{"compound": "La2TaNbO8", "space_group": "C2, No. 5", "method": "TASK", "electron band mass [mₑ]": 2.97}